Simulation summary

- rutile SnO2 in P42/mnm, Cd on Sn's site, charge +1, spin 3/2, about C1 symmetry, nucleus: Sn with 6 O at 2.06 to 2.07 Å, 3.92 Å from the atom with the most spin, mean of 2 alike: PBEsol on HSE06 geometries (remark: another electronic state than HSE06's; the isotropic part lacks core polarization) a_iso(¹¹⁹Sn) 32.8 MHz, anisotropic part (A∥ − a)/2 of the ¹¹⁹Sn hyperfine interaction -1.08 MHz
- alpha-quartz SiO2 in P3221, Sn on Si's site next to interstitial Na, charge 0, spin 1/2, about C1 symmetry, nucleus: Sn with 4 O at 1.99 to 2.05 Å, part of the defect and with the most spin: DD-PBE0 on HSE06 geometries (remark: the isotropic part lacks core polarization) a_iso(¹¹⁹Sn) -14627 MHz, anisotropic part (A∥ − a)/2 of the ¹¹⁹Sn hyperfine interaction -250 MHz